When LiTe2V [P63/mmc] is calculated with DFT (PBEsol), the hole mass (harmonic mean over directions) is 1.543 m_e, the shear modulus (Hill average) is 35.09 GPa, the Young's modulus (Hill average) is 86.43 GPa, the elastic constant C11 is 112.3 GPa and the elastic constant C12 is 30.89 GPa. We ran DFT-LDA on CsPbSb [P63mc] and found that its hole mass (harmonic mean over directions) is 0.248 m_e, its shear modulus (Hill average) is 13.39 GPa, its Young's modulus (Hill average) is 34.02 GPa, its elastic constant C11 is 40.69 GPa and its elastic constant C12 is 18.43 GPa. We ran r2SCAN meta-GGA on As2AuCs4Li [C2/m] (remark: doubtful) and found that its hole mass (harmonic mean over directions) is 1.391 m_e. We ran DFT-LDA on Ba2GaO6Ta [P4/mmm] (remark: doubtful) and found that its hole mass (harmonic mean over directions) is 1.384 m_e. We ran r2SCAN+D3(BJ) on BrCsIRb [Imm2] and found that its hole mass (harmonic mean over directions) is 1.453 m_e. When BiGaMg2O6 [R3] is calculated with mBEEF (remark: doubtful: the cell isn't fully relaxed), the hole mass (harmonic mean over directions) is 2.013 m_e. When CsRb2BiF6 [R3] is calculated with HSE06 hybrid DFT (remark: doubtful), the hole mass (harmonic mean over directions) is 3.943 m_e. When CaMg3Se4 [Pm-3m] is calculated with DFT-LDA, the hole mass (harmonic mean over directions) is 0.313 m_e and the highest zone-centre vibration of the computed cell is 268.0 cm⁻¹. When AsB12P [R3m] is calculated with LDA+SOC (remark: doubtful), the hole mass (harmonic mean over directions) is 0.755 m_e. We ran HSE06 hybrid DFT on KInO2 [P63/mmc] (remark: doubtful) and found that its hole mass (harmonic mean over directions) is 1.636 m_e. We ran DFT-LDA on CsRbSe [F-43m] (remark: doubtful) and found that its hole mass (harmonic mean over directions) is 2.110 m_e. We ran DFT (PBEsol) on NaRbK2OI2 [I4mm] (remark: doubtful) and found that its hole mass (harmonic mean over directions) is 1.539 m_e. When SScTe3Tl2Y [Pm] is calculated with DFT (PBEsol), the hole mass (harmonic mean over directions) is 0.245 m_e, the shear modulus (Hill average) is 21.96 GPa, the Young's modulus (Hill average) is 54.76 GPa, the Poisson's ratio (Hill average) is 0.247 and the longitudinal speed of sound in a polycrystal is 3.125 km/s. When As4GeK3RbSn [P1] is calculated with vdW-DF2, the hole mass (harmonic mean over directions) is 1.282 m_e. We ran MS1 on RbRhTe2 [R3m] and found that its hole mass (harmonic mean over directions) is 1.356 m_e. We ran r2SCAN meta-GGA on CrO6Sr2Ta [I4/m] (remark: not the ground state; doubtful) and found that its hole mass (harmonic mean over directions) is 3.020 m_e.